| Formula | Space group | Case | Method | Remark | Result |
|---|---|---|---|---|---|
| LaY<sub>4</sub>LuO<sub>9</sub> | Cm, No. 8 | N on the O site (N<sub>O</sub>) (next to 2 La and 3 Y), 1-in-27 replacement | HISS | doubtful | calculated largest eigenvalue gap in the neighborhood of the Fermi level 3.212 eV |
| BaNiSi | P4/nmm | (100) surface, 12.0 Å film | r2SCAN | - | average nearest-neighbor distance ⟨d<sub>NN</sub>⟩ 2.558 angstrom; slab thickness between the outermost nuclei 10.52 angstrom; shortest interatomic distance d<sub>min</sub> 2.206 angstrom |
| Fe<sub>3</sub>Co<sub>2</sub> | I4/mmm, No. 139 | (001)-oriented surface, 21.1 Å thick layer | HSE06 | doubtful: it includes the strain energy of another functional's geometry | γ<sub>surf</sub> 2.55 J m⁻² |
| ScPtGe | Pnma, No. 62 | (001)-oriented surface, 11.1 Å thick layer | r2SCAN | - | average nearest-neighbor distance ⟨d<sub>NN</sub>⟩ 2.571 angstrom; slab thickness between the outermost nuclei 9.756 angstrom; shortest interatomic distance d<sub>min</sub> 2.460 angstrom |
| RhPd | - | (11-20) film, ~10 Å thick, outermost Pd replaced by Au | N12 | - | N(E) within ~0.2 eV of E<sub>F</sub> 1.679 states/eV per atom |
| LaTaN2O | P21/m | - | PBEsol | doubtful | orientationally averaged effective hole mass (harmonic average) 1.018 m_e |
| PtAl3 | Pnma | (100) surface, 13.7 Å film | PBEsol | - | γ<sub>surf</sub> 1.71 J m⁻² |
| MgGdAg | P31m, No. 157 | Y on the Gd site (Y<sub>Gd</sub>), 1-in-9 replacement | HSE06 | not the ground state | N(E) within ~0.4 eV of E<sub>F</sub> 0.622 states/eV per atom; spin polarisation in the vicinity of the Fermi level 5.11 %; cell spin magnetic moment 64.38 μB; maximum spin magnetic moment on a single atom 7.387 μB |
| Ca<sub>2</sub>Pd<sub>4</sub>InSn | P-3m1, No. 164 | - | PBEsol | without LO-TO splitting | ω<sub>max</sub>(Γ) 218 1/cm |
| Hf<sub>5</sub>CdSi<sub>4</sub> | P1, No. 1 | closely spaced dopants | HISS | - | N(E) within ~0.4 eV of E<sub>F</sub> 0.345 states/eV per atom |
| CdHg<sub>4</sub>SeTe<sub>4</sub> | Imm2, No. 44 | (010)-oriented surface, 6.8 Å thick layer | HSE06 | - | calculated direct band gap 1.174 eV |
| Cu<sub>8</sub>Ge | I4/mmm, No. 139 | (100)-oriented surface, 11.4 Å thick layer | PBEsol | doubtful | N(E) within ~0.2 eV of E<sub>F</sub> 0.298 states/eV per atom |